Computed values

rVV10 gives triclinic PtS2Cl6 (P-1) (at 6 GPa) an atomic volume of 20.9 Å3/atom.
TM gives tetragonal CsCdP (P4/nmm) an atomic volume of 28.7 Å3/atom.
PBEsol gives trigonal TaWMo2C4 (P3m1) a density of electronic states g(E) within roughly 0.2 eV on either side of the Fermi level of 0.336 states/eV per atom, a polycrystalline shear modulus in the Voigt-Reuss-Hill approximation of 226.6 GPa, a Hill-averaged Young's modulus of 562.9 GPa, a second-order elastic constant C11 of 613.7 GPa, a second-order elastic constant C12 of 248.8 GPa and a second-order elastic constant C13 of 170.9 GPa.
r²SCAN+rVV10 gives orthorhombic Ca2RhNi2 (Immm) an atomic volume of 18.1 Å3/atom.